When a WSSe homobilayer stacked AbA AbA, atomic sequence Se-W-S-S-W-Se from the bottom (at 8 GPa vertical pressure, sites listed from the bottom up, capitals for anions) is calculated with LDA (remark: not checked against measurements), the enthalpy relative to AbA BcB stacking is 356.88 meV per unit cell and the vdW gap d_vdW (atomic plane to atomic plane) is 3.073 angstrom.